Computed values

| Compound | Symmetry | Case | Theory | Height relative to the unrelaxed terrace [angstrom] | Nearest Sn–Cu separation [angstrom] |
|---|---|---|---|---|---|
| Cu | Fm-3m | solute Sn on the (111) surface, unreconstructed, with the B step (close-packed, with a triangular microfacet), on the vicinal (332) surface with terraces 11.7 Å wide, one Sn per 7.6 Å of step, with Sn as an adatom on the terrace, in an fcc hollow | PBEsol | 2.02 | 2.56 |